First-principles data

Task: estimate the GGA-PBE result for monoclinic Co2Pd5Zn2Ga in C2/m.
Answer: magnetic moment 0.00 μ_B/atom

Task: estimate the GGA-PBEsol result for orthorhombic TaMn3Zn4 in Cmmm (+1.5% equibiaxial strain in (100)).
Answer: magnetic moment 0.98 μ_B/atom